Compound, Space group, Functional, Worst-axis ρ_0λ [×10⁻¹⁶ Ω m²]
NdRuSi, "P4/nmm, no. 129", DFT-r2SCAN, 18.0
Y2RuInC, "P4/mmm, no. 123", DFT-r2SCAN, 17.1
Ba2PdPt2, Immm, DFT-r2SCAN, 87.8
SrAg10Ga2, "Fmmm, no. 69", DFT-r2SCAN, 18.8